Computed values

| Compound | System | Method | Remark | ΔEB(O 1s, initial state) with respect to the pristine-film O average [eV] | Initial-state O 1s core-level shift (CLS) from the same atom's binding energy in the pristine structure [eV] |
|---|---|---|---|---|---|
| amorphous In-Ga-Zn oxide (In:Ga:Zn = 3:2:1) | O atom (bonded to 3 In and 2 Zn; 3.55 Å from the defect) at interstitial H (charge +1; as a hydroxyl; nearest metals In at 2.3 Å, In at 2.5 Å, In at 2.6 Å, Zn at 2.7 Å and In at 2.8 Å) | r2SCAN meta-GGA | not checked against measurements; a learned potential made the glass; without the cell's charged background, about 0.2 eV higher per unit of positive charge; with the core hole its sign may differ | 0.09 | 0.20 |
| non-crystalline In–Ga–Zn oxide with [In]:[Ga]:[Zn] = 1:1:2 | O atom (bonded to 1 Ga and 2 Zn; 2.58 Å from the defect) at an O vacancy holding one H (charge -1; as H on metal; the missing O was bonded to 1 In and 3 Zn; nearest metals Zn at 1.7 Å, In at 1.8 Å, Zn at 2.2 Å, Zn at 2.5 Å and Zn at 3.5 Å) | r2SCAN meta-GGA | not checked against measurements; a learned potential made the glass; it may ionize in a larger cell; metals trap two of the electrons, and in HSE06 such forms are almost never as stable as charge +1; without the cell's charged background, about 0.2 eV higher per unit of positive charge; with the core hole its sign may differ | -0.49 | -0.14 |
| non-crystalline In–Ga–Zn oxide with [In]:[Ga]:[Zn] = 2:3:1 | O atom (bonded to 1 In, 1 Ga and 1 Zn; 3.77 Å from the defect) at an O vacancy (charge +2; the missing O was bonded to 2 In, 1 Ga and 1 Zn; nearest metals In at 2.3 Å, Zn at 2.3 Å, In at 2.9 Å, Ga at 2.9 Å and Ga at 3.4 Å) | r2SCAN meta-GGA | not checked against measurements; a learned potential made the glass; without the cell's charged background, about 0.2 eV higher per unit of positive charge; with the core hole its sign may differ | -0.22 | 0.20 |
| non-crystalline In–Ga–Zn oxide with [In]:[Ga]:[Zn] = 5:1:6 | O atom (bonded to 1 Ga and 3 Zn; 2.01 Å from the defect) at interstitial H (charge -1; as a hydroxyl; nearest metals Zn at 2.4 Å, Zn at 2.4 Å, Zn at 2.4 Å, Ga at 2.6 Å and In at 2.7 Å) | r2SCAN meta-GGA | not checked against measurements; a learned potential made the glass; it may ionize in a larger cell; metals trap two of the electrons, and in HSE06 such forms are almost never as stable as charge +1; includes a lasting rearrangement of the glass; without the cell's charged background, about 0.2 eV higher per unit of positive charge; with the core hole its sign may differ | -0.07 | 0.18 |